First-principles data

Crystal, Symmetry, Case, Method, Remark, Mean electron mass [m_e], experiment
AuCuCs2I6, No. 139, -, DFT (r2SCAN), doubtful: two programs disagree under PBEsol, 0.45, -
NbZrLaO6, No. 163, using the LaTiNbO6 cell parameters, hybrid DFT (HSE06), -, 1.53, -
InKI3, No. 146, -, DFT (LDA), doubtful: the gap is so narrow that the bands may be inverted, 0.29, -
monoclinic CaGe2O5, -, external pressure of 4 GPa, DFT (r2SCAN), -, 0.36, -
Cd4S2SeTe, No. 115, -, DFT (r2SCAN), -, 0.11, -
Zr2SrBaO6, No. 160, -, hybrid DFT (HSE06), doubtful: the result may have an error that comes from the set-up or the analysis, 0.59, -
ZnBe2SSe2, No. 36, -, DFT (r2SCAN), -, 0.44, -
SrB2PbO6, No. 148, -, LAK, -, 0.82, -
Al4AsSb3, No. 121, -, LMBJ, -, 0.25, -
C14H6Mn2O6, No. 2, external pressure of 3 GPa, HSE06+D3, -, 5.18, -
wurtzite ZnO, No. 186, +0.75% [11-20]/[1-100] shear strain, TASK, -, 0.25, "unstrained ZnO (wurtzite, P63mc): electron mass 0.28 m_e (isotropic)"
WS3, No. 14, -, DFT (r2SCAN), -, 0.43, -